Computed values

r²SCAN run on Ti4CO (I-4m2) finished: logarithmic mean energy of the phonons that couple in r2SCAN = 21.9 meV, London penetration depth without defects in r2SCAN = 88 nm, coherence length without defects in r2SCAN = 153 nm, spread of the superconducting gap over the Fermi surface in r2SCAN = 48 %, product of λ and the phonons' mean square energy in r2SCAN = 597 meV²